Formula & System & Functional & Remark & Result \\
\hline
aqueous Si–N bond hydrolysis in the silicon nitride model cluster Si(OH)3-NHSiH3 with assistance from H2PO4⁻ & 3 further explicit waters, etchant at 1 mol/L, associative path & r²SCAN-D4/SMD//B3LYP-D4 & this method missed its lab check & relative Gibbs energy of the pre-reactive complex (25 °C, separated reactants as zero) 0.1 kJ mol⁻¹; Gibbs free energy of the first transition state (Si-O bond formation) relative to the separated reactants at 25 °C 47.5 kJ mol⁻¹; G_rel of the 1st intermediate (adduct, T = 25 °C, referenced to separated reactants) 30.0 kJ mol⁻¹; free energy of intermediate 2 (an adduct) with respect to the isolated reactants at 25 °C 14.7 kJ mol⁻¹; Gibbs free energy of TS3 (Si-N bond cleavage) relative to the separated reactants at 25 °C 27.7 kJ mol⁻¹; free energy of the product complex with respect to the isolated reactants at 25 °C -36.0 kJ mol⁻¹ \\
the aqueous cleavage of the Si-O bond of Si(OH)3-OSiH3 (a cluster model of SiO2) by two HF & 3 further explicit waters, etchant at 1 mol/L, its parts already together, associative path & PBE0-D3(BJ)/SMD//B3LYP-D4 & this method missed its lab check & relative Gibbs energy of the pre-reactive complex (25 °C, separated reactants as zero) 16.1 kJ mol⁻¹; ΔG_TS1 referenced to the separate reactants (Si–F bond making and H transfer, T = 25 °C) 60.8 kJ mol⁻¹; G_rel of the 1st intermediate (adduct, T = 25 °C, referenced to separated reactants) 41.4 kJ mol⁻¹; Gibbs energy ΔG at 25 °C of transition state 2 (3 hydrogen transfers) referenced to infinitely separated reactants 46.4 kJ mol⁻¹; free energy of intermediate 2 (an adduct) with respect to the isolated reactants at 25 °C 44.1 kJ mol⁻¹; free energy of the product complex with respect to the isolated reactants at 25 °C 8.3 kJ mol⁻¹ \\
the aqueous oxidation of the Si-Si bond of SiH(GeH3)(SiH3)-SiH3 (a cluster model of SiGe) by H2O2 & 3 further explicit waters, etchant at 1 mol/L, multistep oxidation & ωB97M-V/SMD//B3LYP-D4 & this method missed its lab check & relative Gibbs energy of the pre-reactive complex (25 °C, separated reactants as zero) 27.8 kJ mol⁻¹; free energy of activation from the separated reactants to the first transition state at 25 °C (Si–O bond formation with 2 hydrogen transfers) 107.4 kJ mol⁻¹; free energy of the intermediate before bond cleavage with respect to the isolated reactants at 25 °C 106.7 kJ mol⁻¹; second transition-state free energy at 25 °C for silicon–oxygen bond formation with hydrogen transfer and cleavage of the Si–Si and O–O bonds, referenced to infinitely separated reactants 134.2 kJ mol⁻¹; free energy of the product complex with respect to the isolated reactants at 25 °C -450.0 kJ mol⁻¹ \\
the aqueous cleavage of the Si-N bond of Si(NH2)2F-NHSiH3 (a cluster model of silicon nitride) by acid hydrolysis with H3O⁺ & 2 further explicit waters, etchant at 1 mol/L, associative path & ωB97M-V/C-PCM//B3LYP-D4 & this method missed its lab check & relative Gibbs energy of the pre-reactive complex (25 °C, separated reactants as zero) -23.4 kJ mol⁻¹; Gibbs free energy of the first transition state (Si-O bond formation) relative to the separated reactants at 25 °C -15.8 kJ mol⁻¹; G_rel of the 1st intermediate (adduct, T = 25 °C, referenced to separated reactants) -27.8 kJ mol⁻¹; Gibbs energy ΔG at 25 °C of transition state 2 (3 hydrogen transfers) referenced to infinitely separated reactants -15.4 kJ mol⁻¹; free energy of intermediate 2 (an adduct) with respect to the isolated reactants at 25 °C -87.8 kJ mol⁻¹; Gibbs energy of the third activated complex (Si-O bond forming) minus the summed Gibbs energies of the individual reactants at 25 °C -66.8 kJ mol⁻¹ \\